Simulation summary

| Compound | Symmetry | System | Theory | Remark | Enthalpy of formation [eV per atom] |
|---|---|---|---|---|---|
| Sr2HgGe | P4/mmm | P4/mmm order with 67% unlike pairs | DFT-r2SCAN | - | -0.59 |
| BiAsSb₂S₃Te₃ | Pm, No. 6 | - | PET-MAD-S 1.6+D3(BJ) (machine-learned potential) | - | -0.18 |
| vanadium gallium nitride (V₃GaN) | Cmcm, No. 63 | - | MACE-MPA-0 (machine-learned potential) | - | -0.70 |
| EuPt | P63/mmc | - | DFT-PBEsol | - | -0.93 |
| Nb2V3Mo2 | R-3m | - | MACE-MPA-0 (machine-learned potential) | - | -0.03 |
| Fe-Pt-Ni compound Fe₂PtNi₉ | P4/mmm, No. 123 | - | DFT-PBEsol | - | -0.07 |
| Mn4Co2SiGe | P-4m2 | - | DFT (LDA) | doubtful: it includes the strain energy of another functional's geometry | -0.25 |
| Cd₃SeTe₂ | C222, No. 21 | - | DFT (LDA) | - | -0.30 |
| V-Fe-Ni compound VFeNi₄ | Cmmm, No. 65 | - | r2SCAN-L | doubtful: it includes the strain energy of another functional's geometry | -0.10 |
| InSeF | C2/m, No. 12 | - | SCAN+rVV10 | - | -1.55 |
| Nb-Co-Al compound NbCo₄Al₃ | I4/mmm, No. 139 | - | r2SCAN+rVV10 | - | -0.48 |
| zirconium niobium vanadium nitride (ZrNb₂VN₄) | P2/m, No. 10 | spins ferromagnetic | TM | doubtful: it includes the strain energy of another functional's geometry | -1.28 |
| manganese aluminum boride (MnAlB) | Cmmm, No. 65 | - | r2SCAN+rVV10 | - | -0.29 |
| PbCd₄S₃Se₂ | C2/m, No. 12 | - | DFT-PBEsol | - | -0.52 |
| vanadium niobium molybdenum carbide (V₂Nb₃MoC₄) | P3m1, No. 156 | - | rMS-RPBEl | - | -0.21 |
| Ca₄PSe₂Cl | I4/mmm, No. 139 | - | DFT-PBEsol | - | -1.88 |
| TaNb3P8 | P1 | - | DFT-r2SCAN | - | -0.76 |
| Co-Ag-Ru compound CoAgRu₆ | P2/m, No. 10 | - | DFT-r2SCAN | - | 0.28 |
| Gd-Mg-Cd compound Gd₃MgCd₁₂ | P6̄m2, No. 187 | - | DFT-r2SCAN | - | -0.22 |
| V-Pt compound VPt₇ | Fm3̄m, No. 225 | - | DFT-r2SCAN | - | -0.25 |
| LiAg2TaSe4 | P-42m | - | DFT-r2SCAN | - | -0.73 |
| Mg-Zn-Ga compound Mg₆ZnGa₂ | P6̄2m, No. 189 | - | DFT-PBEsol | - | -0.12 |
| Sb₂STe₂ | Cm, No. 8 | - | DFT (LDA) | - | -0.15 |
| LiMnPO | Pmma, No. 51 | - | DFT-r2SCAN | - | -1.34 |
| Y-Ti-Cu compound Y₂TiCu₆ | P6/mmm, No. 191 | - | DFT-r2SCAN | doubtful: it includes the strain energy of another functional's geometry | -0.08 |
| Rh4AuSn3 | P4/mmm | - | BEEF-vdW | - | -0.31 |
| In₅GaP₄Sb₂ | Pm, No. 6 | - | DFT-HSE06 | doubtful: it includes the strain energy of another functional's geometry | -0.27 |
| Cr-Fe-Co compound Cr₃FeCo₄ | I4/mmm, No. 139 | - | PET-OMat-S (machine-learned potential) | - | 0.03 |
| InGaAl₄Sb₂As₄ | C2/m, No. 12 | - | mBEEF | doubtful: it includes the strain energy of another functional's geometry | -0.08 |
| hafnium tin magnesium nitride (HfSnMgN) | Cmcm, No. 63 | - | PET-OMat-S (machine-learned potential) | doubtful: it includes the strain energy of another functional's geometry | -0.14 |
| MnFeCo2Ni6 | P21/m | - | DFT-PBEsol | - | -0.02 |
| Sn₃SSeTe | C2/m, No. 12 | C2 order with 57% unlike pairs | r2SCAN+rVV10 | doubtful: it includes the strain energy of another functional's geometry | -0.38 |